Calculated properties

quartz (SiO2) (P3221), S–Ga defect pair (S_{O}–Ga_{Si}), charge 0, spin 1/2, about C1 symmetry, nucleus: O with 2 Si at 1.61 to 1.62 Å, 3.07 Å from the atom with the most spin / DD-PBE0 on HSE06 geometries / isotropic ¹⁷O hyperfine coupling a -3.76 MHz / axial ¹⁷O hyperfine coupling b (A∥ = a + 2b) -1.37 MHz / quadrupole coupling eQVzz/h of ¹⁷O -5.63 MHz / net spin on the atom (in its Voronoi cell) 0.008 electrons
hexagonal La2O3 (P-3m1), C on La's site, net spin 2 μB at charge -3 and 1 μB at charge -4 / DFT-HSE06 (remark: the same atoms are lower as another defect; the host also self-traps holes; such values missed their lab check) / emission width at 0 K (hole capture at charge -4) 0.46 eV
amorphous gallium zinc oxide (1:2 Ga:Zn) with one O replaced by F, at an O site originally bonded to Ga at 1.83 Å, Ga at 1.85 Å, Zn at 1.99 Å / HISS (remark: a learned potential made the glass; not checked against measurements; one site in one model; includes a lasting rearrangement of the glass) / Fermi level, counted upwards from the conduction band minimum, at which the ion takes two electrons and parts into a neutral O vacancy and a distant ion (charge +1) 0.00 eV
(0001) surface of AlN with three fluorine atoms for every four outermost aluminum atoms, surface F atom (bonded to Al, and to Si of the adsorbate; 0.1 Å above the adsorbate-free surface's top heavy atom) beside reacted SiMe3Cl (split into C3H9Si (on F) and Cl (on Al)), coverage 1.00 per nm² / r²SCAN on r²SCAN+rVV10 geometries (remark: the slab has an unscreened polarization field; other products may be lower) / Bader charge of F (ground state) -0.91 e / Bader charge of F (with the core hole, counting its charge) -0.09 e
O vacancy with 2 H atoms added near the interface between Al2SiO5 and GaN(0001), 0.8 Å into the amorphous Al2SiO5 from interface 1, the Ga face, (0001), of GaN against Al2SiO5 / DFT-HSE06 (remark: one site in one model; the passivant doesn't stay bonded at the defect; its depth differs with its charge; this method missed its lab check) / isotropic Ga-69 hyperfine coupling of the atom with the most spin (charge state +3) 2558.1 MHz
gas-phase dissociative electron attachment e⁻ + PMe2(NHtBu) → PMe2⁻ + NHtBu / CCSD(T)//ωB97X-D3(BJ) (remark: not checked against measurements) / thermochemical threshold energy at 0 K 2.63 eV
FeAl (Pm-3m), in shear on (110) along [001], other stresses relaxed / RPBE (remark: the same calculation in r2SCAN missed its lab check; in r2SCAN an instability sets in before the peak) / ideal shear strength (first peak of the true stress) 20.1 GPa
baddeleyite-type HfO2, vacancy–N defect pair (Vac_{O}–N_{O}), on the O site with 3 Hf neighbours at a mean 2.08 Å and the O site with 3 Hf neighbours at a mean 2.08 Å, net spin 1 μB at charge +2 and 0 μB at charge +1, in a metastable form at charge +1 / HSE06 + one-dimensional multiphonon theory (remark: one charge is never the lowest (negative U); the host also self-traps holes; such values missed their lab check badly, and real capture can be far faster) / direct multiphonon capture cross-section at 300 K (hole capture at charge +1) 1.9e-18 cm² / direct multiphonon capture cross-section at 150 K (hole capture at charge +1) 1.3e-19 cm² / direct multiphonon capture cross-section at 450 K (hole capture at charge +1) 7.8e-18 cm² / direct multiphonon capture coefficient at 300 K (hole capture at charge +1) 1.2e-11 cm³/s / activation energy of the capture cross-section near 300 K (hole capture at charge +1) 0.10 eV
a single Mn adatom at an A step (with a square microfacet) of Pd(111) / transition-state theory on PBEsol (remark: the same calculation in r2SCAN+rVV10 missed its lab check on barriers) / rate per path of descending the step by a hop (25 °C) 300 s⁻¹ / rate per path of descending the step by a hop (100 °C) 29000 s⁻¹ / rate per path of descending the step by a hop (250 °C) 5.3e+06 s⁻¹ / rate per path of descending the step by a hop (400 °C) 9.5e+07 s⁻¹
WC (P-6m2), Pd migration by the vacancy mechanism, on C's site, paired with a vacancy of C / PBEsol on r²SCAN geometries (remark: not checked against measurements; the host rearranges differently round the pair and the lone vacancy) / solute-vacancy binding energy (positive if they attract) 0.76 eV
ordered Hf0.5Zr0.5O2 (Cmmm), Pd in an interstitial position (Pd_{i}), with the pure elements as reservoirs / r²SCAN with HSE06 band edges (remark: a lower state may be missing; not checked against measurements) / formation energy with Fermi level in mid gap 3.63 eV / most stable charge with Fermi level in mid gap 1 e
amorphous In-Ga-Zn-O (In:Ga:Zn = 2:1:3), O atom (bonded to 2 In and 2 Zn; 3.83 Å from the defect) at interstitial H (charge -1; as H on metal; nearest metals Zn at 1.9 Å, In at 1.9 Å, Zn at 2.1 Å, Zn at 2.2 Å and In at 3.4 Å) / DFT-r2SCAN (remark: not checked against measurements; a learned potential made the glass; usually not the lowest form at this charge; includes a lasting rearrangement of the glass; without the cell's charged background, about 0.2 eV higher per unit of positive charge; with the core hole its sign may differ) / initial-state O 1s binding-energy shift (relative to its element's mean in the defect-free film) -0.43 eV / initial-state O 1s binding-energy shift (relative to the same atom without the defect) -0.50 eV
clean (110) facet of RuAl, ordered monolayer of the thiol C12H10S (R-SH → RS* + ½ H2, R = biphenyl-4-yl), 3.99 molecules per nm², 2 per cell / BEEF-vdW on rev-vdW-DF2 geometries (remark: this kind of calculation missed its lab check; r2SCAN+rVV10's magnetism here may be an artefact; such changes were mostly too negative) / change in work function on coating -1.12 eV
h-BN (P63/mmc), P in an interstitial position (P_{i}) / r²SCAN+rVV10 / distance from the P atom to its nearest neighbour, B (charge -3) 1.95 Å
RuCp2 adsorbed on bare NiSi(010), in the setting Pnma, whose b is the shortest axis, coverage 0.89 per nm², intact / rev-vdW-DF2 (remark: not checked against measurements; may include a relaxation of the slab itself; partly dissociated, with a bond stretched by over 18%; the thin slab distorts; the surface is metastable, as it has a lower form) / adsorption energy (negative if bound) -1.95 eV
vitreous LaAlO3, reaction Al-O + H2 → Al-H + H-O of one molecule with one Al-O bond, at one 1.76 Å bond picked for a low transition state, with the attacked Al bonded to 4 O, and the leaving O to 1 Al and 3 La at angles of 84°, 123° and 131° to the bond / r²SCAN+rVV10 (remark: a learned potential made the glass; other bonds change too) / zero-point correction to the energy of the molecule beside the bond before it reacts (relative to the free gas and the empty glass) 0.14 eV
solid Re(C6H5O)(CO)3 (C6H5O has SMILES [O-]C=C1C=CC=C1), molecular crystal, space group P21/c, 4 formula units per primitive cell / r²SCAN-D4//rev-vdW-DF2 (remark: the same calculation in rev-vdW-DF2 missed its lab check on differences between like compounds; melting and decomposition are ignored; this method overstates metal-organics' vapor pressures, on average over tenfold) / log10 of the vapor pressure in Pa (25 °C) -0.8 / log10 of the vapor pressure in Pa (50 °C) 0.5 / log10 of the vapor pressure in Pa (100 °C) 2.6 / log10 of the vapor pressure in Pa (150 °C) 4.2 / sublimation temperature at a vapor pressure of 1 Torr 360 K
a single Ni adatom at a B step (with a triangular microfacet) of Zn(0001) / r²SCAN+rVV10 (remark: this method missed its lab check on barriers; a lower site may have been missed; the adatom is metastable, as it's lower once it enters or rearranges the surface) / hopping barrier along the step's foot 0.155 eV
single Au atom adsorbed on the Ti(0001) surface at a biaxial tensile strain of 1.5% / DFT-PBEsol / distance to the nearest Ti atom (at the easiest hop's saddle) 2.59 Å / height above the clean surface's outermost atom (at the easiest hop's saddle) 1.93 Å / magnitude of its Hirshfeld spin moment (at the easiest hop's saddle) 0.01 μB
N replacing O near the interface between an Al2O3 overlayer and GaN(0001), 1.1 Å into the amorphous Al2O3 from interface 1, the Ga face, (0001), of GaN against Al2O3, at a site bonded to 2 Al + 1 Ga / TASK (remark: one site in one model; includes a wider rearrangement of the stack; its depth differs with its charge; the same calculation in HSE06 missed its lab check) / effective correlation energy U (charge +1) -1.93 eV / effective correlation energy U (charge 0) 2.79 eV
solid Fe(C14H14O) (C14H14O has SMILES CC(CC([O-])=C1C=CC=C1)c1cc[cH-]c1), molecular crystal, space group P212121, 4 formula units per primitive cell / rev-vdW-DF2 / density 1.605 g/cm³ / shortest lattice constant 5.696 Å / middle lattice constant 13.532 Å / longest lattice constant 13.648 Å / lowest optical phonon wavenumber at Γ 19 cm-1
monoclinic ZrO2 (P21/c), Sc–Ga defect pair (Sc_{Zr}–Ga_{Zr}), charge -1, spin 1/2, about C1 symmetry, nucleus: Zr with 7 O at 2.05 to 2.27 Å, 3.68 Å from the atom with the most spin / r²SCAN on HSE06 geometries (remark: this charge is never the stable one; the isotropic part lacks core polarization; in a test radical the isotropic part was over 25% off the all-electron value) / axial ⁹¹Zr hyperfine coupling b (A∥ = a + 2b) -0.12 MHz
amorphous InZnO_x (In/Zn = 1/1), Zn atom (bonded to 4 O; 3.59 Å from the defect) at an O vacancy with one H 2.2 Å away (charge -1; as H on metal; the missing O was bonded to 2 In and 1 Zn; the metals nearest to the vacant site are Zn at 1.7 Å, In at 1.7 Å, In at 1.9 Å, Zn at 3.1 Å and Zn at 3.5 Å) / LAK on r²SCAN geometries (remark: such values missed their lab check; a learned potential made the glass; it may ionize in a larger cell; metals trap two of the electrons, and in HSE06 such forms are almost never as stable as charge +1) / quadrupole coupling C_Q of ⁶⁷Zn -21.1 MHz
p(2×2)-reconstructed Si(100) slab (initially adsorbate-free, tilted dimers) with HBr added at an areal density of 0.8 nm⁻², recoil ejection of SiH from the surface, kick along the outward normal to the group SiH as a whole, which has 3 Si-Si bonds to the surface and whose Si lies 2.02 Å below the highest atom, 1.18 nm² cell at 0 K / r²SCAN+rVV10 on r²SCAN geometries (remark: the same calculation in r2SCAN missed its lab check on differences between elements' cohesive energies) / frozen-atom removal energy (to take neutral SiH far away with every atom frozen) 6.88 eV
Si30B8O72 model of borosilicate glass with four B for every 15 Si, one NH3 molecule, at one cell's bottleneck, in a ring of 7 Si and 7 O atoms, centred 1.85 Å from the nearest atom of the undisturbed glass, closest contact H to O 2.01 Å, at the transition state / r²SCAN+rVV10 (remark: the glass is a bond-switching model; a lower path may be missing) / Bader charge of the molecule 0.02 e / longest bond length in the molecule 1.019 Å / largest displacement of an atom of the glass 1.26 Å / strain energy of the glass 0.77 eV
gaseous Pt(CO)2(PF3), name: dicarbonyl(trifluorophosphine)platinum / G0W0@ωB97X-D3(BJ)//ωB97X-D3(BJ) (remark: not checked against measurements) / binding energy of occupied level 1 (counted from the highest, with levels of like energy grouped) 9.1 eV / binding energy of occupied level 2 (counted from the highest, with levels of like energy grouped) 9.8 eV / binding energy of occupied level 3 (counted from the highest, with levels of like energy grouped) 10.7 eV / binding energy of occupied level 4 (counted from the highest, with levels of like energy grouped) 14.4 eV / binding energy of occupied level 5 (counted from the highest, with levels of like energy grouped) 15.9 eV / binding energy of occupied level 6 (counted from the highest, with levels of like energy grouped) 16.3 eV
RhSi (Pnma), Ti in an interstitial position (Ti_{i}) / PBEsol on r²SCAN geometries (remark: not checked against measurements) / solution energy (against bulk Ti) 2.85 eV
β-Ga2O3 (C2/m), Be on Ga's site next to interstitial H, charge +1, spin 1/2, on the Ga site with 4 O at a mean 1.84 Å, about C1 symmetry, nucleus: Ga with 4 O at 1.83 to 1.87 Å, 3.23 Å from the atom with the most spin / r²SCAN on HSE06 geometries / quadrupole coupling eQVzz/h of ⁶⁹Ga 20.7 MHz / net spin on the atom (in its Voronoi cell) -0.003 electrons
bare (100) face of TiN, O atom (bonded to C; one of 2 alike) of intact adsorbed CoCp(CO)2, coverage 0.86 per nm² / r²SCAN ΔSCF on r²SCAN+rVV10 geometries (remark: not checked against measurements; partly dissociated, with a bond stretched by over 18%) / initial-state part of the O 1s shift (relative to O bonded to C in gaseous CoCp(CO)2, after adding the adsorbate-free surface's work function) -1.29 eV
gaseous POF3, name: phosphoryl fluoride / G0W0@ωB97X-D3(BJ)//ωB97X-D3(BJ) (remark: not checked against measurements) / binding energy of occupied level 7 (counted from the highest, with levels of like energy grouped) 21.0 eV / binding energy of occupied level 8 (counted from the highest, with levels of like energy grouped) 23.4 eV / binding energy of occupied level 9 (counted from the highest, with levels of like energy grouped) 32.4 eV / binding energy of occupied level 10 (counted from the highest, with levels of like energy grouped) 39.9 eV / binding energy of occupied level 11 (counted from the highest, with levels of like energy grouped) 41.5 eV
SiO2/strained-Si0.75Ge0.25(001) (in-plane lattice constant of Si), Si atom (bonded to 2 Si at 2.34 to 2.36 Å and 1 Ge at 2.49 Å; 2.1 Å from the defect's centre; 7.8 Å into the Si0.75Ge0.25 from the interface) at a Si vacancy (charge -1; spin moment 1 μB; 8.9 Å into the Si0.75Ge0.25 from the interface) in a stack / PBEsol ΔSCF on HSE06 geometries (remark: atoms' shifts narrowly missed their lab check; one small model of the interface; the alloy is an ordered stand-in; the mean of any spin-split line; the frozen core made Si's shifts 12% too large in test molecules) / core-level Si 2p binding-energy shift (relative to the mean line inside the Si0.75Ge0.25 without the defect) -0.55 eV
a bilayer of PtSSe (S-Pt-Se from the bottom) in AbC AbC stacking, sites lettered from the bottom, anions in capitals / rev-vdW-DF2 (remark: not checked against measurements) / valence band maximum relative to the vacuum above -4.923 eV / conduction band minimum relative to the vacuum above -4.457 eV